Na2H2Se in C2/c, no. 15
functional: r²SCAN
mean Bader charge (Na): 0.84 e
mean Bader charge (H): -0.05 e
mean Bader charge (Se): -1.58 e

Cs3KTe2O6 in P-3m1, no. 164
functional: r2SCAN+rVV10
mean Bader charge (Cs): 0.85 e
mean Bader charge (K): 0.88 e
mean Bader charge (Te): 2.10 e
mean Bader charge (O): -1.27 e